crystal & system & method & calculated band gap [eV] \\
\hline
tetragonal Na$_3$S$_4$Sb(001) & 10.8 Å thick & TM & 2.39 \\